compound; case; functional; remark; result
the reaction cyclo[CH(SiH2)CHCHCHCH]* → cyclo[CH(SiH)CHCHCHCH]* + H* on Ni/Si-terminated NiSi(010) (axes b < a < c); -; optB88-vdW//rev-vdW-DF2; the same calculation in rev-vdW-DF2 missed its lab check; activation energy from the adsorbed reactant 0.28 eV
the reaction SiH3SiH* → SiH3* + SiH* on Si-terminated C49-TiSi2(021) (axes a < c < b); -; optB88-vdW//rev-vdW-DF2; the same calculation in rev-vdW-DF2 missed its lab check; activation energy from the adsorbed reactant 0.49 eV
CH4* → CH3* + H* over Ir(111) with a CH3 precoverage of 7.8 per nm²; supercell area of 1.03 nm²; rev-vdW-DF2; "this method missed its lab check on clean surfaces' barriers; the barrier may be too high, as the path starts above the reactants' lowest state"; "activation energy from the adsorbed reactant 1.79 eV; reverse reaction barrier with respect to separately adsorbed products 0.68 eV; saddle-point energy with respect to the gaseous reactant 1.67 eV; ΔE_TS relative to the clean surface (gas-phase reference for both) 1.23 eV"
SiH3SiHSiH3* fragmentation step giving SiH3SiH* + SiH3* on a CoSi(100) slab with an Co/Si mixed termination; -; RPBE//rev-vdW-DF2; -; activation energy from the adsorbed reactant 0.99 eV